DFT results

[PBE+D4] monoclinic I1 In1 Te1 [P21/c, monoclinic] (remark: doubtful: it includes the strain energy of another functional's geometry): formation energy = -0.53 eV per atom
[DFT (LDA)] rhombohedral Sb3 Sc1 Se4 Te2 [R3m, rhombohedral] (remark: doubtful: it includes the strain energy of another functional's geometry): formation energy = -0.56 eV per atom
[PW91] TaNbO5 [I4mm] (remark: doubtful: it includes the strain energy of another functional's geometry): formation energy = -2.70 eV per atom
[MACE-MPA-0 (machine-learned potential)] tetragonal Fe3 Mn3 N2 Sn2 [P-4m2, tetragonal]: formation energy = -0.11 eV per atom